First-principles data

Within DFT (LDA), a sheet of HfZr2STe5 (Cm) (1 layer) is found to have a computed band gap of 0.00 eV. Within TM, Bi incorporated on the S sublattice in Ag4TeO4S (P2_13, cubic) (sublattice concentration 1/4) is found to have a computed widest gap near the Fermi level of 0.450 eV and a computed gap between filled and empty levels of 0.000 eV. Within DFT-HSE06, a (11-20)-oriented film of magnesium cadmium mercury telluride (MgCd2HgTe4) (about 9 Å thick, with selenium in place of the outermost tellurium) is found to have an electron affinity of 4.06 eV. Li substituting for Zn (4-fold site) in Zn2TiO4 (Imma) (1 in 8) was studied in DFT-r2SCAN (remark: doubtful), where its net spin moment of the cell equals 0.942 μB. Within DFT-PBEsol, the (10-10) face of IrCo2NiGa4 intermetallic (R-3m, rhombohedral) (t_film = 4.7 Å) is found to have a net moment of 0.08 μB per atom. Within DFT-r2SCAN, gadolinium oxide (GdO2) (C2/m, monoclinic) is found to have a volume of 13.5 Å³ per atom. Within r²SCAN-L, titanium vanadium molybdenum carbide (Ti2VMoC4) (R3m, rhombohedral) (remark: doubtful: it includes the strain energy of another functional's geometry) is found to have an energy of formation of -0.65 eV per atom. Within DFT-r2SCAN, the (110) face of TiTaNbIr intermetallic (F-43m, cubic) (t_film = 6.7 Å) is found to have a surface energy of 2.58 J/m². Within HSEsol, a (101)-oriented film of Y3Rh2Sn intermetallic (around 10 Å in thickness, indices relative to the ordered structure's axes) is found to have a density of states within about 0.2 eV of the Fermi level of 0.419 states/eV per atom. The (11-20) surface of KIBr2 (R-3m) (7.9 Å film) was studied in N12, where its ionization potential equals 5.43 eV. Within DFT-HSE06, Cd incorporated on the Pd sublattice (site 1 of 5) in magnesium palladium antimonide (MgPd14Sb) (P4/mmm, tetragonal) (sublattice concentration 1/28) is found to have a substitution energy of -1.31 eV. Within HSE12, the (110) face of β-TaNO (P2_1/c, monoclinic) (t_film = 10.5 Å) is found to have an electron affinity of 2.95 eV. Within rVV10, HfTiSSe3 (C2/m, monoclinic) is found to have a computed band gap of 0.00 eV. The (11-20) face of ordered Mg0.5Hg0.5S (R-3m, rhombohedral) (t_film = 3.9 Å) was studied in TASK, where its electron affinity equals 2.82 eV. barium lead ruthenium oxide (BaPbRu2O6) (P3m1, trigonal) was studied in DFT-PBEsol, where its energy of formation equals -1.47 eV per atom. Within DFT-r2SCAN, the (001) face of FeZn2 intermetallic (I4_1/amd, tetragonal) (t_film = 5.4 Å) is found to have a largest spin moment on one atom of 2.929 μB. The (010) surface of Sc4CN (C2/m) (4.9 Å film) was studied in DFT-PBEsol, where its work function equals 3.10 eV. Within DFT-PBEsol, MgPtGa3 (I4mm) is found to have a bulk modulus of 86 GPa. Within DFT-r2SCAN, lanthanum rhodium phosphide (LaRhP) (I4_1md, tetragonal) is found to have a density of states within about 0.4 eV of the Fermi level of 0.542 states/eV per atom. Within SOGGA, the (110) face of SrCd2 intermetallic (Imma, orthorhombic) (t_film = 4.3 Å) is found to have a work function of 2.86 eV. Within DFT-r2SCAN, Be incorporated on the Ni sublattice in awaruite (Ni3Fe) (sublattice concentration 1/24) (remark: doubtful) is found to have a net spin moment of the cell of 40.13 μB. As incorporated on the Ge sublattice in tantalum niobium germanide (TaNb2Ge2) (P4/mbm, tetragonal) (sublattice concentration 1/12) was studied in r²SCAN+SOC, where its density of states within about 0.4 eV of the Fermi level equals 0.523 states/eV per atom. The (10-10) face of TiMo2 intermetallic (P-3m1, trigonal) (t_film = 7.6 Å) was studied in DFT (LDA) (remark: doubtful: it includes the strain energy of another functional's geometry), where its surface energy equals 3.21 J/m². Within MACE-MPA-0 (machine-learned potential), Pb incorporated on the Ge sublattice in titanium germanide (Ti5Ge3) (P6_3/mcm, hexagonal) (sublattice concentration 1/12) is found to have a substitution energy of 2.22 eV.